| compound | case | method | remark | result |
|---|---|---|---|---|
| the gas-phase reaction TiBr4 + H2O → TiBr3(OH) + HBr | - | ωB97M-V//PBE0-D3(BJ) | not checked against measurements | enthalpy of reaction at 298 K 4.3 kJ/mol; Gibbs free energy of reaction at 298 K and 1 bar -5 kJ/mol; Gibbs free energy of reaction at 500 K and 1 bar -13 kJ/mol; Gibbs free energy of reaction at 700 K and 1 bar -22 kJ/mol |
| HfAl2O5 glass | reaction Al-O + HF → Al-F + H-O of one molecule with one Al-O bond, one bond selected for low ETS, r = 1.85 Å, CN(attacked Al) = 5 O, CN(leaving O) = 3 Al, θ(Al–O–Al) = 95° and 125° relative to the bond | PBE0-D3(BJ) on r2SCAN+rVV10 geometries | a learned potential made the glass; the molecule falls apart with no barrier; the attacked bond doesn't fully break | calculated product-state energy gap of the cell at the Gamma point 6.40 eV |
| polar orthorhombic (Pca21) Hf0.5Zr0.5O2 with La on 6.25% of the cation sites and compensating vacancies on 1.56% of the O sites | Hf15Zr15La2O63 SQS (one configuration), (001) film strained biaxially by -3%, collective polarization reversal with role reversal of polar and spacer layers | r2SCAN meta-GGA | the same calculation in r2SCAN+rVV10 missed its lab check; real films switch at far lower fields | intrinsic coercive field from max. dE/dP along the path, forward switching 11.3 MV/cm; Ec,int from the path's maximum slope, backward direction 5.0 MV/cm |
| gas-phase reaction InMe2Cl + HF → InMeFCl + CH4 | - | r2SCAN-D4//PBE0-D3(BJ) | not checked against measurements; the barrier from the reactants' complex may be much higher | ΔH^‡ at 298 K for one step, referenced to isolated reactants 7.9 kJ/mol |
| otherwise H-covered Si(110) | reaction SiH2Cl2(g) → SiHCl2* + H* (dissociative adsorption) at two bonded surface atoms (bare Si and bare Si), 1.25 nm² cell | RPBE//r2SCAN+rVV10 | not checked against measurements | adsorption energy before reaction, E(adsorbed) − E(separated) 0.24 eV; E_rxn (product vs. separated reactants) -1.54 eV |
| the gas-phase ion-pair formation e⁻ + Al(MeCp)Me → Al(MeCp)⁺ + CH3⁻ + e⁻ | - | PBE0-D3(BJ)//ωB97X-D3(BJ) | not checked against measurements | reaction threshold energy from thermochemistry at 0 K 8.54 eV |
| N on O's site in amorphous In-Ga-Zn oxide (In:Ga:Zn = 4:1:1) | at an O site originally bonded to In at 2.11 Å, In at 2.11 Å, In at 2.11 Å, Fermi level at the conduction band minimum, against ½N2 and ½O2 | HISS | a learned potential made the glass; not checked against measurements, and a related check on crystals missed; one site in one model; may include the glass's own relaxation | energy required to form the defect in charge state +1 6.38 eV; energy required to form the defect in charge state -1 4.00 eV |
| the gas-phase reaction Rh(EtCp)(chd) + H2 → RhH(chd) + EtCpH | chd: 1,3-cyclohexadiene | transition-state theory on ωB97M(2)//PBE0-D3(BJ) | not checked against measurements; the saddle lies below the separated products; oxidative addition wasn't searched | log10 of the pseudo-first-order rate coefficient (s⁻¹) at 200 °C under 100 Pa of the co-reactant -19.3; log10 of the pseudo-first-order rate coefficient (s⁻¹) at 300 °C under 100 Pa of the co-reactant -14.3; log10 of the pseudo-first-order rate coefficient (s⁻¹) at 400 °C under 100 Pa of the co-reactant -11.5 |